## low-density non-crystalline InGaZnO4 (mass density 4.75 g/cm³), In atom (bonded to 5 O and 1 H; to 5 O without the defect; 2.04 Å from the defect) at an O vacancy holding two H (charge 0; as two H on metals; the missing O was bonded to 2 In and 1 Ga; nearest metals Ga at 1.7 Å, In at 2.0 Å, In at 2.4 Å, Ga at 3.3 Å and Zn at 3.8 Å)
HSE06 on r²SCAN geometries results
remark: such values missed their lab check, which had only other elements; a learned potential made the glass; the sign means little, as η is near 1
quadrupole coupling constant C_Q of ¹¹⁵In: 150 MHz

## gas-phase dissociative ionization e⁻ + n-C5H12 → CH3CH2CH2CH2CH2⁺ (rearranged) + H + 2 e⁻, parent molecule: pentane
r²SCAN-D4//ωB97X-D3(BJ) results
thermodynamic threshold energy at 0 K: 11.03 eV

## saddle point for the gas-phase SiF4 + AlH(CH3)2 → SiHF3 + Al(CH3)2F ligand-exchange reaction, S = 0 pathway, step 2 of 2
ωB97X-D3(BJ) results
Al–F distance (bond formed in the reaction): 1.85 angstrom
aluminum-fluorine bond order from Mayer analysis for the bond that the reaction forms: 0.53

## an isolated pair of neutral Cu and Hf atoms, lowest electronic state found, relative to the separate atoms
scalar-relativistic LDA results
remark: not checked against measurements; lacks spin-orbit coupling, which matters here
interaction energy ΔE_int at 1.6 Å: 5.526 eV
interaction energy ΔE_int at 1.8 Å: 0.512 eV
interaction energy ΔE_int at 2 Å: -1.709 eV
interaction energy ΔE_int at 2.2 Å: -2.555 eV